{"compound": "BBe4P", "space_group": "I41/amd, no. 141", "method": "r2SCAN+rVV10", "ρ [g cm⁻³]": 2.25, "E_coh [eV atom⁻¹]": 4.37, "DOS at E_F [per eV per atom]": 0.009}
{"compound": "O6SbSnTl", "space_group": "P-421m, no. 113", "method": "r2SCAN+rVV10", "shear modulus [GPa]": 70, "modulus of elasticity in tension [GPa]": 187}
{"compound": "Pt2SBr2", "space_group": "P6222", "method": "GGA-PBE", "mean atomic volume [Å^3/atom]": 27.8}
{"compound": "B2H7Li", "space_group": "C2, no. 5", "method": "GGA-PBE", "E_form [eV atom⁻¹]": -0.19}
{"compound": "CaLu2N4U", "space_group": "I4/mmm, no. 139", "method": "r²SCAN", "maximum magnetic moment on an individual atom [μB]": 0.91, "volume magnetization μ_0M [T]": 0.00, "abs((N_↑ − N_↓)/(N_↑ + N_↓)) at E_F [%]": 0.0, "min(E_non-FM) − E_FM [meV per magnetic atom]": -11}
{"compound": "F5Pd2", "space_group": "C2221, no. 20", "method": "r²SCAN", "net magnetic moment μ [μB/atom]": 0.00}
{"compound": "MoMnCo4Ga2", "space_group": "P4/mmm", "method": "r²SCAN", "calculated band gap [eV]": 0.00}
{"compound": "F4LiNi", "space_group": "C2, no. 5", "method": "r2SCAN+U", "ρ [g cm⁻³]": 3.77, "decomposition energy (negative if stable) [meV per atom]": 33}